Computed values

Formula & Functional & Surface formation energy [J/m²] \\
\hline
L21 Cu$_2$TiIn(210) & r2SCAN & 1.67 \\